DFT results

According to GGA-PBEsol, CLi₄O₆Ti (space group C2, no. 5) (biaxially strained by -3% in the (001) plane) (remark: doubtful) has a hole eff. mass (directional harmonic avg.) of 2.317 m0.

At the WC level, AlO₄P (space group I4̄, no. 82) shows a hole eff. mass (directional harmonic avg.) of 4.232 m0.

According to r²SCAN+D4, BrCuTe₂ (space group P2₁/c, no. 14) (fixed CuTe₂I cell) has a hole eff. mass (directional harmonic avg.) of 1.587 m0.

At the r²SCAN level, β-quartz GeO2 (space group P6222) (remark: doubtful) shows a hole eff. mass (directional harmonic avg.) of 3.520 m0.

According to PW91, AlAsGa₂P₂ (space group P3m1, no. 156) has a hole eff. mass (directional harmonic avg.) of 0.173 m0.

According to GLLB-SC, Ga2SeS (space group P-6m2) (-1% uniaxial strain along [1-100]) has a hole eff. mass (directional harmonic avg.) of 0.373 m0.

At the GFN1-xTB (tight binding) level, GeN₄Si₂ (space group Pm, no. 6) (ε_biax = +3% in the (001) plane, all other strains zero) shows a hole eff. mass (directional harmonic avg.) of 1.934 m0, an E_strain of 23.68 meV/atom and an average in-plane stress (tensile positive) of 10.21 GPa.

At the GGA-PBE level, ordered LiTa₀.₅Nb₀.₅O₃ (space group R3̄, no. 148) (ε_biax = +2.4% in the (0001) plane, all other strains zero) shows a hole eff. mass (directional harmonic avg.) of 1.974 m0.

At the revPBE+D3(BJ) level, AlInO₃ (space group R32, no. 155) (ε_biax = +1% in the (0001) plane, all other strains zero) (remark: doubtful) shows a hole eff. mass (directional harmonic avg.) of 1.895 m0.

At the r²SCAN+D3(BJ) level, Cl₂Mg₄NP (space group I4̄m2, no. 119) shows a hole eff. mass (directional harmonic avg.) of 0.896 m0.

At the mBJ level, Al₃O₆Y (space group R3, no. 146) (remark: doubtful) shows a hole eff. mass (directional harmonic avg.) of 1.317 m0.

According to GFN1-xTB (tight binding), ordered MoS₁.₅Se₀.₅ (space group P3̄m1, no. 164) (ε_biax = +3% in the (0001) plane, all other strains zero) (remark: doubtful: it relaxed to a cell whose proportions differ from the given one's by over 8%) has a hole eff. mass (directional harmonic avg.) of 1.184 m0, an E_strain of 17.94 meV/atom and an average in-plane stress (tensile positive) of 4.894 GPa.

According to PBE+D3(BJ), AlH₄Li (space group I4₁/a, no. 88) (+1% axial strain in the [001] direction) (remark: doubtful) has a hole eff. mass (directional harmonic avg.) of 5.049 m0.

According to LAK, AlLa₂LuO₆ (space group C2/m, no. 12) (-3.6% axial strain in the [010] direction) (remark: doubtful) has a hole eff. mass (directional harmonic avg.) of 1.286 m0.

At the WC level, O₄SiTi (space group P2, no. 3) (under +3% shear between [100] and [001]) (remark: doubtful) shows a hole eff. mass (directional harmonic avg.) of 2.371 m0.

At the GGA-PBEsol level, ordered Cs₀.₆Rb₀.₄Br₀.₄I₀.₆ (space group I4/mmm, no. 139) (+0.8% axial strain in the [001] direction) shows a hole eff. mass (directional harmonic avg.) of 1.087 m0, an E_strain of 0.211 meV/atom and a stress along the uniaxial loading direction (positive for tension) of 0.193 GPa.